Simulation summary

Task: estimate the DFT-r2SCAN result for zinc-site iron (Fe(Zn)) in Ba2ZnO3 (space group C2/c, no. 15) (1 in 4).
Answer: total spin moment per cell 4 μB and largest single-site spin moment (m_max) 3.301 μB

Q: What does HSE12s give for vanadium-site manganese (Mn(V)) in MgV2O4 (space group I4_1/amd, no. 141) (1 in 8) (remark: not the ground state)?
A: The total spin moment per cell is 18 μB and the largest single-site spin moment (m_max) is 3.694 μB.

Q: What does DFT-PBEsol give for scandium-site lithium (Li(Sc)) in orthorhombic perovskite ScAlO3 (1 in 8) (remark: doubtful: the moment doesn't fit the electron count, so bands are partly filled on this k-mesh)?
A: The total spin moment per cell is 1.568 μB and the largest single-site spin moment (m_max) is 0.329 μB.

Task: estimate the r2SCAN+rVV10 result for Si substituting for Bi (site 3 of 3) in Bi3InS6 (space group Cm) (1 in 9) (remark: doubtful).
Answer: total spin moment per cell 0.260 μB and largest single-site spin moment (m_max) 0.041 μB

Task: estimate the r2SCAN+D3(BJ) result for a neutral O vacancy (site 1 of 10) in TaNbV2O10 (space group P1) (28-atom cell).
Answer: total spin moment per cell 2 μB and largest single-site spin moment (m_max) 0.777 μB

Q: What does DFT-r2SCAN give for yttrium-site zirconium (Zr(Y)) in YInGeS4 (space group P2_1, no. 4) (1 in 4)?
A: The total spin moment per cell is 1 μB and the largest single-site spin moment (m_max) is 0.494 μB.

Q: What does DFT-r2SCAN give for P substituting for Se in Sr3SeTe2 (space group C2/m) (1 in 5)?
A: The total spin moment per cell is 0.999 μB and the largest single-site spin moment (m_max) is 0.315 μB.

Task: estimate the r2SCAN+rVV10 result for a neutral fluorine vacancy (V(F)) in TeP2O6F2 (space group P-3, no. 147) (33-atom cell).
Answer: total spin moment per cell 1 μB and largest single-site spin moment (m_max) 0.262 μB

Q: What does SCAN give for aluminum-site cadmium (Cd(Al)) (site 2 of 4) in kyanite (Al2SiO5) (space group P-1, no. 2) (1 in 8)?
A: The total spin moment per cell is 1 μB and the largest single-site spin moment (m_max) is 0.400 μB.

Q: What does CAM-B3LYP give for indium-site molybdenum (Mo(In)) in InSb (space group P3m1, no. 156) (1 in 18)?
A: The total spin moment per cell is 3 μB and the largest single-site spin moment (m_max) is 2.084 μB.

Task: estimate the mTASK result for bismuth-site cadmium (Cd(Bi)) in Bi2Se3O10 (space group C2/c, no. 15) (1 in 4).
Answer: total spin moment per cell 1 μB and largest single-site spin moment (m_max) 0.266 μB

Q: What does r2SCAN+D3(BJ) give for copper-site selenium (Se(Cu)) (site 1 of 2) in kesterite Cu2ZnSnS4 (1 in 8) (remark: doubtful: the moment doesn't fit the electron count, so bands are partly filled on this k-mesh)?
A: The total spin moment per cell is 0.866 μB and the largest single-site spin moment (m_max) is 0.229 μB.

Q: What does DFT-r2SCAN give for As substituting for Te in KHgTlTe (space group F-43m) (1 in 8)?
A: The total spin moment per cell is 1 μB and the largest single-site spin moment (m_max) is 0.266 μB.

Task: estimate the DFT (LDA) result for neutral antisite sodium on the tin sublattice (Na(Sn)) (6-fold site) in KNaSn2Cl6 (space group R3, no. 146) (30-atom cell).
Answer: total spin moment per cell 1 μB and largest single-site spin moment (m_max) 0.358 μB

Q: What does SCAN give for selenium-site phosphorus (P(Se)) in a sheet of Sn3S4Se2 (25% P) (remark: doubtful)?
A: The total spin moment per cell is 0.333 μB and the largest single-site spin moment (m_max) is 0.092 μB.

Q: What does DFT-PBEsol give for strontium-site zirconium (Zr(Sr)) in tetragonal SrHfO3 (space group I4/mcm, no. 140) (1 in 8) (remark: doubtful: the moment doesn't fit the electron count, so bands are partly filled on this k-mesh)?
A: The total spin moment per cell is 1.875 μB and the largest single-site spin moment (m_max) is 0.705 μB.

Task: estimate the DFT-r2SCAN result for germanium-site aluminum (Al(Ge)) in Ga2Ge2O7 (space group C2/m, no. 12) (1 in 6).
Answer: total spin moment per cell 1 μB and largest single-site spin moment (m_max) 0.597 μB

Task: estimate the DFT-PBEsol result for neutral hydrogen at an interstitial site (H(i)) in MgCdZn4Te6 (space group P1, no. 1) (36-atom cell) (remark: doubtful: the moment doesn't fit the electron count, so bands are partly filled on this k-mesh).
Answer: total spin moment per cell 0.889 μB and largest single-site spin moment (m_max) 0.104 μB

Task: estimate the DFT-HSE06 result for a neutral ruthenium vacancy (V(Ru)) in Sr2RuCoO6 (space group C2/m, no. 12) (40-atom cell).
Answer: total spin moment per cell 20 μB and largest single-site spin moment (m_max) 2.476 μB

Q: What does r2SCAN+rVV10 give for Cd substituting for Ga in hexagonal YGaO3 (space group P63cm) (1 in 6)?
A: The total spin moment per cell is 1 μB and the largest single-site spin moment (m_max) is 0.190 μB.

Task: estimate the DFT-PBEsol result for F substituting for O in CaTiO3 (space group R-3) (1 in 24).
Answer: total spin moment per cell 1 μB and largest single-site spin moment (m_max) 0.302 μB

Q: What does DFT (LDA) give for magnesium-site gold (Au(Mg)) in Mg2SnGeN4 (space group Pmn2_1, no. 31) (1 in 8)?
A: The total spin moment per cell is 1 μB and the largest single-site spin moment (m_max) is 0.289 μB.

Q: What does r2SCAN+D3(BJ) give for a neutral germanium vacancy (V(Ge)) (site 2 of 2) in Rb3KZn2Ge2 (space group Pm, no. 6) (32-atom cell) (remark: doubtful: the moment doesn't fit the electron count, so bands are partly filled on this k-mesh)?
A: The total spin moment per cell is 1.75 μB and the largest single-site spin moment (m_max) is 0.064 μB.

Task: estimate the r2SCAN+rVV10 result for Sb substituting for Pb (site 2 of 2) in Pb2ZrTiO6 (space group R3m) (1 in 8).
Answer: total spin moment per cell 1 μB and largest single-site spin moment (m_max) 0.180 μB